Simulation summary

InGaZnO4 (amorphous, low density, 4.75 g/cm³), O atom (bonded to 1 In and 2 Zn; 2.72 Å from the defect) at an O vacancy holding one H (charge +1; as H on metal; the missing O was bonded to 2 Ga and 1 Zn; nearest metals Zn at 2.0 Å, Ga at 2.5 Å, Ga at 3.3 Å, In at 3.6 Å and In at 3.7 Å) by LAK on r²SCAN geometries (remark: such values missed their lab check; a learned potential made the glass; includes a lasting rearrangement of the glass) => ¹⁷O quadrupole coupling constant (C_Q) 4.88 MHz